First-principles data

SrCu (R-3m) / SevenNet-l3i5 (machine-learned potential) / average volume per atom: 31.4 Å³/atom
trigonal Sr3Se2Te (P-3m1, #164) / B3LYP+SOC / calculated smallest direct gap: 3.525 eV
orthorhombic GaAl2As3 (C222, #21) / GFN1-xTB (tight binding) (remark: without LO-TO splitting) / ω_max(Γ): 350 cm^-1
monoclinic BaSiP2O8 (C2/m, #12), external pressure of 3 GPa / DFT-HSE06 / calculated energy gap: 7.58 eV
monoclinic Cu2AlGaSe2Te2 (C2, #5) / PET-OMAD-S (machine-learned potential) / transverse wave speed cT in a polycrystalline solid: 2.133 km/s / ΘD (elastic): 246.2 K
hexagonal Cs3BO3 (P63/m, #176) / r2SCAN+D3(BJ) / ΔEf: -2.07 eV atom⁻¹
monoclinic In4HgSeTe2 (P2/m, #10), external pressure of 2 GPa / PET-MAD-S 1.6 (machine-learned potential) (remark: without LO-TO splitting) / ω_max(Γ): 134 cm^-1
In4Al3P2Sb5 (R3m), on the lattice of In4Al3As2Sb5 / DFT-HSE06 / calculated energy gap: 0.00 eV
monoclinic In5GaAsPSb4 (Cm, #8), +1% [100] uniaxial strain / DFT-PBEsol / minimum optical phonon frequency ω_min at the Γ point (imaginary modes negative): 30.64 cm^-1
tetragonal BaCa5Ga2O2 (I4/mmm, #139) / DFT-r2SCAN / electronic DOS in a window of about ±0.4 eV centered on the Fermi energy: 0.425 states/eV per atom / highest zone-center phonon frequency of the computed cell: 346.2 cm^-1
tetragonal Al5P2As3 (I-4m2, #119), same cell size and shape as Ga5P2As3 / PBE0 / calculated smallest direct gap: 2.940 eV
tetragonal Rh2AuAl (P4/mmm, #123) / HISS / electronic DOS in a window of about ±0.2 eV centered on the Fermi energy: 0.649 states/eV per atom / average band velocity magnitude at EF: 4.136 10⁵ m/s
cubic Co2CuAl (Fm-3m, #225) / DFT-PBEsol / minimum optical phonon frequency ω_min at the Γ point (imaginary modes negative): 208.2 cm^-1
tetragonal CdZnGe2P4 (I-4, #82) / DFT (LDA) / calculated energy gap: 0.99 eV
K2Tl3InBr6 (C2), +0.5% biaxial strain in the (001) plane / DFT-r2SCAN / energy relative to the unstrained structure: 0.089 meV/atom / average in-plane stress (σxx + σyy)/2 (tensile > 0): 0.078 GPa
Co4HfZrSi4 (Cmmm) / DFT (LDA) / electronic DOS in a window of about ±0.2 eV centered on the Fermi energy: 0.522 states/eV per atom